Computed values

1. hexagonal SnSiO<sub>4</sub> [P-6m2]: r2SCAN+D3(BJ) (remark: doubtful) directionally averaged hole effective mass (harmonic mean) 5.255 m0
2. orthorhombic Mg<sub>2</sub>Zn<sub>3</sub>O<sub>5</sub> [Imm2]: DFT (PBEsol) directionally averaged hole effective mass (harmonic mean) 1.186 m0
3. MgPb4SSe4 [I4mm], +2.4% biaxial strain in the (110) plane: DFT (PBE) directionally averaged hole effective mass (harmonic mean) 0.241 m0, strain energy per atom 9.405 meV per atom, mean in-plane stress (negative in compression) 2.024 GPa
4. rock-salt magnesium monosulfide [Fm-3m], under biaxial strain of +2.25% in the (111) plane, other dimensions fixed: DFT (PBEsol) directionally averaged hole effective mass (harmonic mean) 0.476 m0, strain energy per atom 10.07 meV per atom, mean in-plane stress (negative in compression) 3.955 GPa